{"compound": "interstitial C at the asymmetric 53° grain boundary (12 -10 -2 3)/(-4 -6 10 13) in hcp Ru", "system": "site at rank 10 of 123 in descending stability according to a machine-learned interatomic potential, solute atoms per area 0.77 nm⁻²", "method": "RPBE", "remark": "not checked against measurements; it moved off that site as it relaxed", "segregation energy E_seg, referenced to the lowest-energy site in bulk Ru (negative means segregation is favorable) [eV]": -1.35}